Computed values

Formula  Space group  System  Method  Remark  Energy of substitution [eV]
Cd4Hg2Se3Te3  P3m1  Sb substituting for Hg (next to 1 Se and 3 Te), 1 in 6  optB88-vdW  doubtful: it includes the strain energy of another functional's geometry  1.67
Cr2Rh  Fd-3m  Ni substituting for Cr, 1 in 16  PET-OMat-S (machine-learned potential)  -  0.19
anti-CdI2-type Ta2C  -  substitutional tin on the tantalum site (Sn_Ta), 1 out of 18  DFT-HSE06  -  3.80
tetragonal ordered Hf4.5Ti0.5In  #123  substitutional zirconium on the hafnium site (Zr_Hf) (site 2 of 4), 1 out of 18  DFT-HSE06  -  -0.14
Au  Im-3m  Be substituting for Au, 1 in 32  DFT-HSE06  -  0.28
B1 HfC  -  substitutional palladium on the hafnium site (Pd_Hf), 1 out of 16  DFT-HSE06  -  5.63
hexagonal Ca2AgZn2P3  #194  substitutional sulfur on the phosphorus site (S_P) (4-fold site), 1 out of 18  DFT-r2SCAN  -  -0.18
cubic RhAu7  #225  substitutional silver on the gold site (Ag_Au) (next to 12 Au), 1 out of 28  optB88-vdW  doubtful: it includes the strain energy of another functional's geometry  -0.27
Ge4SiC  I-4m2  Sb substituting for Ge (next to 2 C and 2 Ge), 1 in 20  PET-OMAD-S (machine-learned potential)  doubtful: the cell isn't fully relaxed  0.76
tetragonal ordered Mg0.5Cd0.5Se  #115  substitutional bismuth on the selenium site (Bi_Se), 1 out of 16  WC  doubtful: it includes the strain energy of another functional's geometry  3.33
LaNi2In  Pmma  Pb substituting for In, 1 in 8  MACE-MPA-0 (machine-learned potential)  -  0.30
orthorhombic Au2GaSn2  #36  substitutional indium on the gallium site (In_Ga), 1 out of 6  DFT-PBEsol  -  0.18